First-principles data

L21 ScAu$_2$Al was studied in r2SCAN, where its density equals 11.01 g/cm³, its energy above competing phases equals 30 meV/atom, its cohesive energy equals 4.35 eV/atom and its states at Fermi level equals 0.44 per eV per atom.
ThNi2In2 (P4/nmm) was studied in r2SCAN, where its density equals 9.67 g/cm³, its energy above competing phases equals 109 meV/atom, its cohesive energy equals 4.33 eV/atom and its states at Fermi level equals 0.90 per eV per atom.
HfTa$_5$Mo$_6$ intermetallic (#71) was studied in r2SCAN, where its density equals 13.63 g/cm³, its energy above competing phases equals 36 meV/atom, its cohesive energy equals 6.81 eV/atom and its states at Fermi level equals 0.84 per eV per atom.
NbFe4Au (F-43m) was studied in r2SCAN, where its density equals 10.51 g/cm³, its energy above competing phases equals 35 meV/atom, its cohesive energy equals 4.78 eV/atom and its states at Fermi level equals 0.95 per eV per atom.
Ba$_2$SiSe$_4$ (#11) was studied in r²SCAN+rVV10, where its density equals 4.89 g/cm³, its energy above competing phases equals -83 meV/atom and its cohesive energy equals 4.59 eV/atom. In the lab, Ba2SiSe4 (P21/m) shows a density of 4.9 g/cm³ (monoclinic, calculated from X-ray cell).
TlPbSe$_2$ (thallium lead selenide) (#63) was studied in r²SCAN+rVV10, where its density equals 7.82 g/cm³, its energy above competing phases equals 91 meV/atom and its cohesive energy equals 3.14 eV/atom.
fresnoite-type Rb$_2$V$_3$O$_8$ was studied in r²SCAN+U, where its density equals 3.38 g/cm³ and its energy above competing phases equals -25 meV/atom.
Fe$_6$CoGe (iron cobalt germanide) (#166) was studied in r2SCAN, where its density equals 8.21 g/cm³, its energy above competing phases equals 20 meV/atom, its cohesive energy equals 4.65 eV/atom and its states at Fermi level equals 0.55 per eV per atom.